DFT results

SrVO3Cl in Pnma
functional: DFT (r2SCAN)
elastic constant C44: 26.1 GPa
elastic constant C55: 25.3 GPa
elastic constant C66: 13.1 GPa

Ca6Cu2Sn7 in C2/m, #12
functional: DFT (r2SCAN)
interband contribution to ε_2 at 3 eV: 11
interband contribution to ε_2 at 5 eV: 6.0